Calculated properties

rhombohedral ordered Hf0.25Ti0.75S2 [R-3m, No. 166]
functional: r2SCAN
remark: doubtful: the cell and its end members may not have kept one structure
ΔH_mix relative to TiS2 (Fd-3m) and HfS2 (Fd-3m): 8.301 meV/atom